First-principles data

| Crystal | Symmetry | Theory | Result |
|---|---|---|---|
| MnTl₂Cl₃F | Immm, orthorhombic | r²SCAN+U+rVV10 | net magnetic moment μ 0.0 μB per atom |
| In₃Pt₃La | P6₃/m, hexagonal | r2SCAN | magnitude of the In quadrupole coupling constant 297 MHz; highest zero-field quadrupole resonance frequency of the In nuclei 49.0 MHz |